SrPd (Cmcm, #63) | isotropic Eliashberg theory in r2SCAN | superconducting critical temperature T_c (isotropic Migdal–Eliashberg, r2SCAN, with any spin–orbit coupling correction) 0.0 K
Sc3TiN4 (Cmmm, #65) | isotropic Eliashberg theory in r2SCAN | superconducting critical temperature T_c (isotropic Migdal–Eliashberg, r2SCAN, with any spin–orbit coupling correction) 0.0 K
D019 Ti3In | isotropic Eliashberg theory in r2SCAN | superconducting critical temperature T_c (isotropic Migdal–Eliashberg, r2SCAN, with any spin–orbit coupling correction) 0.0 K
Na3BaGe3 (C2/m), spin-orbit: if heavy | isotropic Eliashberg theory in r2SCAN | superconducting critical temperature T_c (isotropic Migdal–Eliashberg, r2SCAN, with any spin–orbit coupling correction) 0.0 K
NaBaNb2O6 (P4/mmm, #123) | isotropic Eliashberg theory in r2SCAN | superconducting critical temperature T_c (isotropic Migdal–Eliashberg, r2SCAN, with any spin–orbit coupling correction) 0.0 K
Y4ZnS2 (Cmcm) | isotropic Eliashberg theory in r2SCAN | superconducting critical temperature T_c (isotropic Migdal–Eliashberg, r2SCAN, with any spin–orbit coupling correction) 1.3 K
Nb8In (I4/mmm, #139) | isotropic Eliashberg theory in r2SCAN | superconducting critical temperature T_c (isotropic Migdal–Eliashberg, r2SCAN, with any spin–orbit coupling correction) 9.1 K
Ti3NiAl2O (Fd-3m) | isotropic Eliashberg theory in r2SCAN | superconducting critical temperature T_c (isotropic Migdal–Eliashberg, r2SCAN, with any spin–orbit coupling correction) 0.5 K
MgAg2Cd (Fm-3m) | isotropic Eliashberg theory in r2SCAN | superconducting critical temperature T_c (isotropic Migdal–Eliashberg, r2SCAN, with any spin–orbit coupling correction) 0.0 K
Zr2AlN MAX phase | isotropic Eliashberg theory in r2SCAN | superconducting critical temperature T_c (isotropic Migdal–Eliashberg, r2SCAN, with any spin–orbit coupling correction) 0.3 K
LaZnAl3 (I4mm, #107) | isotropic Eliashberg theory in r2SCAN | superconducting critical temperature T_c (isotropic Migdal–Eliashberg, r2SCAN, with any spin–orbit coupling correction) 0.0 K
Li3La2Ni2 (Cmmm) | isotropic Eliashberg theory in r2SCAN | superconducting critical temperature T_c (isotropic Migdal–Eliashberg, r2SCAN, with any spin–orbit coupling correction) 1.8 K